Simulation summary

| compound | symmetry | system | method | remark | result |
|---|---|---|---|---|---|
| gas-phase dissociative electron attachment e⁻ + Al(vinyl)3 → Al(vinyl)2 + C2H3⁻ | - | - | r2SCAN-D4//ωB97X-D3(BJ) | not checked against measurements | thermodynamic energy threshold E_thr at 0 K 3.18 eV |
| pristine (-111) facet of m-HfO2 | - | one impact of a neutral 15 eV Ar atom, incident along the normal, aimed at a point 0.1 Å from the highest atom, which is O, on a line that passes 0.10 Å from O at the top and 1.82 Å from Hf 0.9 Å below the top, slab at 0 K, depths below the host's highest atom, negative above it | r2SCAN molecular dynamics | one trajectory, not a mean | potential energy gain after 93.8 fs 8.96 eV; potential energy gain after 120.8 fs 7.65 eV; potential energy gain after 162.8 fs 7.37 eV; potential energy gain after 204.8 fs 8.18 eV |
| wurtzite-type GaN with lithium substituted on 4.17% and silicon on 8.33% of the cation sites | - | zero pressure, one Ga42Si4Li2N48 SQS, single-domain state | r2SCAN+rVV10 | this method missed its lab check | 33 component of the piezoelectric strain tensor d 2.7 pm/V; 31 component of the piezoelectric strain tensor d -1.4 pm/V; 15 component of the piezoelectric strain tensor d -3.1 pm/V; piezoelectric strain coefficient d33,f of a laterally clamped film, along c 2.03 pm/V |
| InGaZnO4 (amorphous) | - | Ga atom (bonded to 4 O; 3.27 Å from the defect) at an O vacancy holding one H (charge +1; as H on metal; the missing O was bonded to 3 In and 1 Ga; nearest metals In at 2.1 Å, In at 2.2 Å, Ga at 2.3 Å, In at 2.3 Å and Ga at 3.3 Å) | r2SCAN | such values missed their lab check; a learned potential made the glass; the sign means little, as η is near 1 | gallium-71 quadrupolar coupling C_Q -13.4 MHz; EFG asymmetry parameter η 0.93 |
| Ta(C2H4)Br4 adsorbed on Al-terminated Al3Ta(110) | - | - | RPBE//rev-vdW-DF2 | the same calculation in rev-vdW-DF2 missed its lab check | formation energy referenced to solid Ta and gas-phase HBr, CH4 and H2 -1.37 eV |
| precursor complex for gas-phase conversion of Si(CH3)3(OCH3) and HOSiH2OSiH2OH into Si(CH3)3(OSiH2OSiH2OH) and CH3OH | - | singlet; second reactant: a molecular model of a pair of neighbouring silanols; surface modeled: silica | ωB97X-D3(BJ) | - | separation of the hydrogen and oxygen atoms between which the reaction forms a bond 1.89 Å; Mayer bond order (MBO) of the H–O bond created during the reaction 0.05 |
| Si3Ge (P-4m2) containing 1.5×10²¹ As atoms/cm³ in place of 12.5% of the Ge atoms | - | atomically ordered alloy, neutral dopants on a regular lattice, r2SCAN cell of the dopant-free crystal, SOC off | HSE06 on r2SCAN geometries | this method missed its lab check | m*e,opt of the undoped host in the RBA at matched carrier density 0.446 mₑ; unscreened intraband plasma energy ħω_p of the dopant-free host with the Fermi level rigidly shifted to the same electron density 2.16 eV |
| single N-for-O substitution in an amorphous oxide with cation composition In:Ga:Zn = 2:1:3 | - | at an O site originally bonded to Ga at 1.86 Å, Zn at 1.95 Å, Ga at 1.95 Å, Fermi level at the conduction band minimum, against ½N2 and ½O2 | DD-PBE0 | a learned potential made the glass; not checked against measurements, and a related check on crystals missed; one site in one model | E_form, charge state +1 5.36 eV; E_form, charge state -1 3.26 eV |
| indium gallium oxide (amorphous, 3 In per 1 Ga) | - | O atom (bonded to 3 In at 2.04 to 2.25 Å), defect-free quenched configuration #4 | HSE06 on r2SCAN geometries | such values missed their lab check; a learned potential made the glass | NQCC C_Q for ¹⁷O 5.85 MHz |
| HfSiO4 | I41/amd | N on O's site next to interstitial H, charge 0, C1 symmetry, local vibrational mode: the highest of 3, mainly a stretch of N-H | PBEsol at r2SCAN's lattice | - | harm. freq. 3210 cm⁻¹ |
| aqueous cleavage of the Ge-Ge bond of GeH2(GeH3)-GeH3 (a cluster model of germanium) by F⁻ with NH4⁺ | - | +3 explicit H2O, [preassociated etchant] = 1 M, direct path, no adduct, not the lowest found | ωB97M-V/C-PCM//B3LYP-D4 | this method missed its lab check; rough, as a constrained structure stands in for a saddle; ωB97M-V's barriers for Ge and SiGe are far above those from measured etch rates | effective activation Gibbs energy at 25 °C (maximum rise above the lowest preceding minimum, reactants included) 161.5 kJ/mol |
| missing O atom near the interface of Al2O3 on In0.5Ga0.5As(001) terminated by cations | - | 0.1 Å into the In0.5Ga0.5As from interface 1, the upper cation-terminated (001) face of In0.5Ga0.5As against Al2O3, total charge 0, reaction: the O vacancy + H2 → 2 H on its cations | r2SCAN | one path at one site in one model; an end point may not be fully relaxed; the path dips below its end; not checked against measurements | reverse activation energy 0.82 eV; EFS − EIS 1.16 eV |
| the gas-phase reaction [InEt]2 → 2 InEt | - | - | a collision-limit estimate on PBE0-D3(BJ) | not checked against measurements; at the collision or kT/h limit | log10 of the upper-bound first-order rate constant (s⁻¹) in the high-pressure limit at 300 °C 13.1 |
| hydroxylated anatase TiO2 (001) facet with 4.7 singly coordinated OH groups per nm² | - | N atom (in C4H12N2Ti; bonded to 2 C and Ti) of the adsorbed product of the step O-H* + O-Ti(NMe2)3* → (O)2Ti(NMe2)2* + HNMe2 (earlier: Ti(NMe2)4 binds at O-H and loses NMe2 as HNMe2), adsorbate coverage of 0.78 per nm² | r2SCAN+rVV10 | the real surface's full reconstruction is left out; the product may have lower forms | N-C bond distance 1.45 Å; N-Ti bond distance 1.92 Å; vertical offset Δz from the highest non-H atom of the pre-adsorption surface 2.1 Å |
| clean (100)-oriented TiN surface | - | C atom (bonded to 3 H and N; one of 4 alike) of intact adsorbed SiMe2(NMe2)2, adsorbate coverage of 0.86 per nm² | RPBE ΔSCF on r2SCAN+rVV10 geometries | not checked against measurements; the hole is probably overscreened in this small cell | EB(C 1s) + Φ(adsorbate-free surface) − EB(C 1s, C bonded to 3 H and N in SiMe2(NMe2)2 gas) -1.36 eV |
| non-crystalline In–Ga–Zn oxide with [In]:[Ga]:[Zn] = 1:1:4 | - | O atom (neighbours Zn at 1.96 Å (which has 4 O), Zn at 1.97 Å (4 O), Zn at 2.01 Å (4 O), In at 2.22 Å (6 O)), defect-free quenched configuration #1 | r2SCAN | not checked against measurements; a learned potential made the glass | initial-state oxygen 1s core-electron binding energy minus its mean value in the film without defects -0.20 eV |